## CdZn5O6 (space group Cm), +2.4% (100) biaxial strain, out-of-plane dimension fixed
AM05 results
calculated lowest direct bandgap: 0.568 eV

## B5N3P2 (space group R3m)
GFN1-xTB (tight binding) results
frequency of the lowest Γ-point optical mode (negative values denote imaginary frequencies): 166.3 1/cm